DFT results

Q: What does LAK on r2SCAN geometries give for an O atom (bonded to 4 In; 3.80 Å from the defect) at an O vacancy with one H 3.5 Å away (charge -1; as H on metal; the missing O was bonded to 3 In and 1 Zn; the metals nearest to the vacant site are In at 1.9 Å, In at 2.2 Å, In at 2.2 Å, In at 2.4 Å and Zn at 2.9 Å) in amorphous In-Ga-Zn oxide (In:Ga:Zn = 4:2:3) (remark: such values missed their lab check; a learned potential made the glass; it may ionize in a larger cell; metals trap two of the electrons, and in HSE06 such forms are almost never as stable as charge +1)?
A: The quadrupole coupling C_Q of ¹⁷O is 1.63 MHz.

Q: What does DFT-r2SCAN give for an O atom (bonded to 3 In; 2.47 Å from the defect) at an O vacancy (charge +2; the missing O was bonded to 3 In and 1 Ga; nearest metals Ga at 2.3 Å, In at 2.6 Å, In at 2.6 Å, In at 2.6 Å and Zn at 2.7 Å) in amorphous In-Ga-Zn oxide (In:Ga:Zn = 4:1:1) (remark: such values missed their lab check; a learned potential made the glass)?
A: The quadrupole coupling C_Q of ¹⁷O is 5.02 MHz and the field-gradient asymmetry η is 0.38.

Task: estimate the HSE06 on r2SCAN geometries result for an O atom (bonded to 2 Ga and 1 Zn; 3.18 Å from the defect) at an O vacancy (charge 0; the missing O was bonded to 2 Ga and 1 Zn; nearest metals Ga at 1.7 Å, Zn at 1.9 Å, Ga at 2.9 Å, Ga at 3.0 Å and Ga at 3.6 Å) in amorphous GaZnO_x (Ga/Zn = 1/1) (remark: such values missed their lab check; a learned potential made the glass; includes a lasting rearrangement of the glass).
Answer: quadrupole coupling C_Q of ¹⁷O 4.66 MHz

Task: estimate the DFT-r2SCAN result for an O atom (bonded to 2 In and 1 Ga; 3.48 Å from the defect) at interstitial H (charge +1; as a hydroxyl; nearest metals Zn at 2.3 Å, Zn at 2.5 Å, Zn at 2.8 Å, Ga at 3.1 Å and Zn at 3.1 Å) in amorphous In-Ga-Zn oxide (In:Ga:Zn = 3:1:2) (remark: such values missed their lab check; a learned potential made the glass).
Answer: quadrupole coupling C_Q of ¹⁷O 3.38 MHz and field-gradient asymmetry η 0.30

Task: estimate the LAK on r2SCAN geometries result for an O atom (neighbours Ga at 1.85 Å (which has 5 O), Ga at 1.85 Å (5 O), In at 2.07 Å (5 O); 3.45 Å from the defect) at interstitial H (charge -1; as H on metal; nearest metals In at 1.8 Å, Ga at 2.2 Å, Ga at 2.5 Å, Ga at 2.7 Å and In at 2.8 Å) in amorphous In-Ga-Zn oxide (In:Ga:Zn = 1:4:1) (remark: such values missed their lab check; a learned potential made the glass; usually not the lowest form at this charge; includes a lasting rearrangement of the glass).
Answer: quadrupole coupling C_Q of ¹⁷O 4.35 MHz and field-gradient asymmetry η 0.63

Task: estimate the DFT-r2SCAN result for an O atom (bonded to 1 Ga and 3 Zn; 3.82 Å from the defect) at an O vacancy (charge +2; the missing O was bonded to 1 Ga and 3 Zn; nearest metals Zn at 2.1 Å, Zn at 2.3 Å, Zn at 2.5 Å, Ga at 3.1 Å and Zn at 3.3 Å) in amorphous Ga-Zn oxide (Ga:Zn = 1:2) (remark: such values missed their lab check; a learned potential made the glass; includes a lasting rearrangement of the glass).
Answer: quadrupole coupling C_Q of ¹⁷O 1.47 MHz and field-gradient asymmetry η 0.46

Q: What does HSE06 on r2SCAN geometries give for an O atom (bonded to 1 In and 3 Zn; 3.11 Å from the defect) at interstitial H (charge +1; as a hydroxyl; nearest metals Zn at 2.4 Å, Zn at 2.4 Å, Zn at 2.6 Å, Zn at 2.6 Å and In at 2.6 Å) in amorphous InZnO_x (In/Zn = 1/3) (remark: such values missed their lab check; a learned potential made the glass)?
A: The quadrupole coupling C_Q of ¹⁷O is -1.74 MHz.

Task: estimate the LAK on r2SCAN geometries result for an O atom (bonded to 2 Ga and 1 Zn; 3.35 Å from the defect) at an O vacancy (charge +2; the missing O was bonded to 2 Ga and 1 Zn; nearest metals Ga at 1.9 Å, Ga at 2.1 Å, Zn at 2.5 Å, Ga at 3.4 Å and Ga at 3.5 Å) in amorphous GaZnO_x (Ga/Zn = 2/1) (remark: such values missed their lab check; a learned potential made the glass).
Answer: quadrupole coupling C_Q of ¹⁷O 5.67 MHz

Q: What does HSE06 on r2SCAN geometries give for an O atom (bonded to 2 In and 2 Zn; to 1 In and 3 Zn without the defect; 2.80 Å from the defect) at interstitial H (charge -1; as H on metal; nearest metals Zn at 1.7 Å, Zn at 1.7 Å, Zn at 2.6 Å, Zn at 2.7 Å and Zn at 3.0 Å) in amorphous oxide with a metal composition of In:Ga:Zn = 2:1:3 (remark: such values missed their lab check; a learned potential made the glass; usually not the lowest form at this charge; includes a lasting rearrangement of the glass)?
A: The quadrupole coupling C_Q of ¹⁷O is 1.54 MHz.

Q: What does DFT-r2SCAN give for an O atom (bonded to 2 In and 1 Ga; 3.33 Å from the defect) at an O vacancy (charge 0; the missing O was bonded to 2 In and 2 Ga; nearest metals Ga at 1.7 Å, In at 2.3 Å, Ga at 2.4 Å, In at 2.5 Å and Ga at 3.5 Å) in amorphous InGaO_x (In/Ga = 3/1) (remark: such values missed their lab check; a learned potential made the glass; the structure isn't a minimum in HSE06; it may ionize in a larger cell)?
A: The quadrupole coupling C_Q of ¹⁷O is 6.39 MHz and the field-gradient asymmetry η is 0.44.

Q: What does HSE06 on r2SCAN geometries give for an O atom (bonded to 4 In; 2.49 Å from the defect) at interstitial H (charge -1; as a hydroxyl; nearest metals In at 2.5 Å, In at 2.6 Å, In at 2.7 Å, In at 2.9 Å and In at 3.0 Å) in amorphous In2O3 (remark: such values missed their lab check; a learned potential made the glass; it may ionize in a larger cell; metals trap two of the electrons, and in HSE06 such forms are almost never as stable as charge +1)?
A: The quadrupole coupling C_Q of ¹⁷O is 2.59 MHz.

Task: estimate the HSE06 on r2SCAN geometries result for an O atom (bonded to 1 In, 1 Ga and 1 Zn at 1.92 to 2.05 Å) in amorphous oxide with a metal composition of In:Ga:Zn = 1:3:2 (defect-free, melt-quenched sample 8) (remark: such values missed their lab check; a learned potential made the glass).
Answer: quadrupole coupling C_Q of ¹⁷O 3.73 MHz

Q: What does HSE06 on r2SCAN geometries give for an O atom (neighbours Ga at 1.81 Å (which has 4 O), Ga at 1.83 Å (5 O), Zn at 2.12 Å (5 O); 2.91 Å from the defect) at an O vacancy holding one H (charge +1; as H on metal; the missing O was bonded to 3 Ga; nearest metals Ga at 1.7 Å, Ga at 2.7 Å, Ga at 2.8 Å, Ga at 3.1 Å and Ga at 3.4 Å) in amorphous GaZnO_x (Ga/Zn = 5/1) (remark: such values missed their lab check; a learned potential made the glass)?
A: The quadrupole coupling C_Q of ¹⁷O is -5.29 MHz and the field-gradient asymmetry η is 0.81.

Task: estimate the LAK on r2SCAN geometries result for an O atom (bonded to 4 In; 3.80 Å from the defect) at interstitial H (charge +1; as a hydroxyl; nearest metals Zn at 2.5 Å, Zn at 2.5 Å, In at 2.7 Å, In at 3.0 Å and In at 3.0 Å) in amorphous InZnO_x (In/Zn = 1/1) (remark: such values missed their lab check; a learned potential made the glass).
Answer: quadrupole coupling C_Q of ¹⁷O -3.25 MHz

Task: estimate the HSE06 on r2SCAN geometries result for an O atom (bonded to 3 In and 1 Zn at 2.05 to 2.33 Å) in amorphous In-Zn oxide (In:Zn = 5:1) (defect-free, quenched sample 7) (remark: such values missed their lab check; a learned potential made the glass).
Answer: quadrupole coupling C_Q of ¹⁷O 1.85 MHz

Q: What does DFT-r2SCAN give for an O atom (bonded to 1 Ga and 3 Zn at 1.89 to 2.10 Å) in amorphous GaZnO_x (Ga/Zn = 1/5) (defect-free, melt-quenched sample 7) (remark: such values missed their lab check; a learned potential made the glass)?
A: The quadrupole coupling C_Q of ¹⁷O is -1.63 MHz and the field-gradient asymmetry η is 0.37.